DFT results

half-Heusler MnNiSb, (110) facet, film 8.2 angstroms in thickness by PBEsol → surface energy per unit area 1.44 J/m^2